compound	space group	functional	rigidity modulus [GPa]	elastic modulus (E) [GPa]	transverse contraction ratio	ρ_calc [g/cm³]	inverse volume compressibility [GPa]	A^U
SrNiBN	P4/nmm	r²SCAN	62.9	160	0.27	5.40	114	0.35